Calculated properties

Within PBE0-D3(BJ)/SMD//B3LYP-D4 with no outer waters, the aqueous conversion of [Sc(C2H4NO2)2(H2O)3]⁺ (capped octahedral, singlet, ligand bound by 2 amine N and 2 carboxyl O) to [Sc(C2H4NO2)(C2H5NO2)(OH)(H2O)2]⁺ (pentagonal bipyramidal, singlet, ligand bound by 1 amine N and 3 carboxyl O, protonated at amine N) (balanced by liquid water; ligand, in any protonation state: glycinate) (remark: not checked against measurements) is found to have a standard Gibbs energy change at 25 °C of 4.6 kJ/mol.
the aqueous conversion of [Sr(C6H4O2)(OH)(H2O)6]⁻ (distorted capped square antiprismatic, singlet, ligand bound by 2 phenolic O) to [Sr(C6H4O2)(OH)(H2O)4]⁻ (capped trigonal prismatic, singlet, ligand bound by 2 phenolic O) (balanced by liquid water; ligand, in any protonation state: catecholate) was studied in LC-ωPBE-D3(BJ)/SMD//B3LYP-D4 with no outer waters (remark: not checked against measurements), where its standard Gibbs energy change at 25 °C equals 3.0 kJ/mol.
Within ωB97M-V/SMD//B3LYP-D4 with 12 explicit outer waters and a learned potential's vibrations, the aqueous conversion of [Hg(C3H2O4)(OH)(H2O)2]⁻ (seesaw, singlet, ligand bound by 1 carboxyl O) to [Hg(C3H2O4)(OH)(H2O)]⁻ (T-shaped, singlet, ligand bound by 1 carboxyl O) (balanced by liquid water; ligand, in any protonation state: malonate) (remark: not checked against measurements; unsure by about 10 kJ/mol; a structure keeps a stray imaginary mode) is found to have a standard Gibbs energy change at 25 °C of 1.0 kJ/mol.
the aqueous conversion of [Fe(C2H3O2)(OH)(H2O)4] (octahedral, quintet, ligand bound by 1 carboxyl O) to [Fe(C2H3O2)(OH)(H2O)2] (trigonal bipyramidal, quintet, ligand bound by 2 carboxyl O) (balanced by liquid water; ligand, in any protonation state: acetate) was studied in r2SCAN-D4/SMD//B3LYP-D4 with no outer waters (remark: not checked against measurements), where its standard Gibbs energy change at 25 °C equals -4.5 kJ/mol.
Within ωB97M-V/SMD//B3LYP-D4 with 12 explicit outer waters and a learned potential's vibrations, the aqueous conversion of [Y(C2H5O7P2)(H2O)6] (square antiprismatic, singlet, ligand bound by 2 phosphoryl O, protonated at alcohol O and phosphoryl O) to [Y(C2H5O7P2)(H2O)5] (dodecahedral, singlet, ligand bound by 3 phosphoryl O, protonated at alcohol O and phosphoryl O) (balanced by liquid water; ligand, in any protonation state: 1-hydroxyethane-1,1-diphosphonate) (remark: not checked against measurements; unsure by about 10 kJ/mol) is found to have a standard Gibbs energy change at 25 °C of 9.0 kJ/mol.
the aqueous conversion of [Ca(C3H3O4)(H2O)6]⁺ (dodecahedral, singlet, ligand bound by 2 carboxyl O, protonated at carboxyl O) to [Ca(C3H3O4)(H2O)7]⁺ (dodecahedral, singlet, ligand bound by 1 carboxyl O, protonated at carboxyl O) (balanced by liquid water; ligand, in any protonation state: malonate) was studied in LC-ωPBE-D3(BJ)/SMD//B3LYP-D4 with no outer waters (remark: not checked against measurements), where its standard Gibbs energy change at 25 °C equals 34.6 kJ/mol.
Within r2SCAN-D4/SMD//B3LYP-D4 with no outer waters, the aqueous conversion of [Zr(C6H5O3)(OH)(H2O)4]²⁺ (pentagonal bipyramidal, singlet, ligand bound by 1 carbonyl O and 1 phenolic O) to [Zr(C6H5O3)(OH)(H2O)5]²⁺ (dodecahedral, singlet, ligand bound by 1 carbonyl O and 1 phenolic O) (balanced by liquid water; ligand, in any protonation state: maltolate) (remark: not checked against measurements) is found to have a standard Gibbs energy change at 25 °C of 14.5 kJ/mol.
Within PBE0-D3(BJ)/SMD//B3LYP-D4 with no outer waters, the aqueous conversion of [Bi(C2HO4)(H2O)6]²⁺ (dodecahedral, singlet, ligand bound by 2 carboxyl O, protonated at carboxyl O) to [Bi(C2HO4)(H2O)7]²⁺ (dodecahedral, singlet, ligand bound by 1 carboxyl O, protonated at carboxyl O) (balanced by liquid water; ligand, in any protonation state: oxalate) (remark: not checked against measurements) is found to have a standard Gibbs energy change at 25 °C of 21.6 kJ/mol.
Within PBE0-D3(BJ)/SMD//B3LYP-D4 with no outer waters, the aqueous conversion of [Ba(C2O4)(OH)(H2O)6]⁻ (distorted dodecahedral, singlet, ligand bound by 1 carboxyl O) to [Ba(C2O4)(OH)(H2O)4]⁻ (capped trigonal prismatic, singlet, ligand bound by 2 carboxyl O) (balanced by liquid water; ligand, in any protonation state: oxalate) (remark: not checked against measurements) is found to have a standard Gibbs energy change at 25 °C of -10.2 kJ/mol.
the aqueous conversion of [Fe(NO3)2(H2O)3] (pentagonal bipyramidal, quintet, ligand bound by 4 O) to [Fe(NO3)2(H2O)4] (octahedral, quintet, ligand bound by 2 O) (balanced by liquid water; ligand, in any protonation state: nitrate) was studied in LC-ωPBE-D3(BJ)/SMD//B3LYP-D4 with no outer waters (remark: not checked against measurements), where its standard Gibbs energy change at 25 °C equals 16.8 kJ/mol.
Within ωB97M-V/SMD//B3LYP-D4 with no outer waters, the aqueous conversion of [Hg(C6H5N3)(H2O)5]²⁺ (distorted octahedral, singlet, ligand bound by 1 ring N, protonated at ring N) to [Hg(C6H5N3)(H2O)4]²⁺ (square pyramidal, singlet, ligand bound by 1 ring N, protonated at ring N) (balanced by liquid water; ligand, in any protonation state: benzotriazole) (remark: not checked against measurements) is found to have a standard Gibbs energy change at 25 °C of -1.5 kJ/mol.
Within ωB97M-V/SMD//B3LYP-D4 with 12 explicit outer waters and a learned potential's vibrations, the aqueous conversion of [Ru(C10H12N2O8)(H2O)]⁻ (octahedral, doublet, ligand bound by 2 amine N and 3 carboxyl O) to [Ru(C10H12N2O8)(H2O)]⁻ (capped octahedral, doublet, ligand bound by 2 amine N and 4 carboxyl O) (ligand, in any protonation state: ethylenediaminetetraacetate) (remark: not checked against measurements; unsure by about 10 kJ/mol; a structure keeps a stray imaginary mode) is found to have a standard Gibbs energy change at 25 °C of 28.0 kJ/mol.